CrIO6Rb (C2, no. 5) by r2SCAN -> elastic constant C44 14.1 GPa, elastic constant C55 15.3 GPa, elastic constant C66 18.8 GPa, elastic constant C15 6.3 GPa, elastic constant C25 -6.4 GPa, elastic constant C35 0.7 GPa
ScGe (scandium monogermanide) (Cmcm, no. 63) by r2SCAN -> elastic constant C44 36.7 GPa, elastic constant C55 105 GPa, elastic constant C66 58.3 GPa
Au3CaMg9 (C2/m, no. 12) by r2SCAN -> elastic constant C46 1.7 GPa
AlFe5Zn2 (I4/mmm, no. 139) by r2SCAN -> elastic constant C11 176 GPa, elastic constant C12 175 GPa, elastic constant C13 112 GPa, elastic constant C33 215 GPa, elastic constant C44 85.8 GPa, elastic constant C66 162 GPa
Al4Tc (Cm, no. 8) by r2SCAN -> elastic constant C46 2.3 GPa
RbPbPS4 (P212121) by r2SCAN+rVV10 -> elastic constant C44 12.9 GPa, elastic constant C55 0.9 GPa, elastic constant C66 10.2 GPa
perovskite BiO3Rh by r2SCAN -> elastic constant C11 296 GPa, elastic constant C12 152 GPa, elastic constant C13 172 GPa, elastic constant C22 328 GPa, elastic constant C23 121 GPa, elastic constant C33 249 GPa
Ga8MgPt6 (R-3, no. 148) by r2SCAN -> elastic constant C15 -4.9 GPa
NaFe2(HPO4)(PO4) (P-1) by r2SCAN+U -> elastic constant C45 2.2 GPa, elastic constant C46 5.4 GPa, elastic constant C56 1.0 GPa
InPSr4 (C2/c, no. 15) by r2SCAN -> elastic constant C46 7.1 GPa
SbSnV (Fmmm, no. 69) by r2SCAN -> elastic constant C44 80.0 GPa, elastic constant C55 55.4 GPa, elastic constant C66 54.9 GPa
Mo5NbW6 (Immm, no. 71) by r2SCAN -> elastic constant C44 123 GPa, elastic constant C55 168 GPa, elastic constant C66 123 GPa
Al8La3Ti (R3m, no. 160) by r2SCAN -> elastic constant C11 134 GPa, elastic constant C12 46.4 GPa, elastic constant C13 44.4 GPa, elastic constant C33 125 GPa, elastic constant C44 47.3 GPa, elastic constant C14 4.7 GPa
BaC2CuO6 (P-1, no. 2) by r2SCAN -> elastic constant C11 184 GPa, elastic constant C12 52.1 GPa, elastic constant C13 50.6 GPa, elastic constant C22 60.3 GPa, elastic constant C23 31.9 GPa, elastic constant C33 56.5 GPa
BaRh2SnP (I4mm) by r2SCAN -> elastic constant C11 147 GPa, elastic constant C12 64.1 GPa, elastic constant C13 47.0 GPa, elastic constant C33 80.3 GPa, elastic constant C44 35.6 GPa, elastic constant C66 73.8 GPa
BHf4N2 (Cmcm, no. 63) by r2SCAN -> elastic constant C44 114 GPa, elastic constant C55 130 GPa, elastic constant C66 167 GPa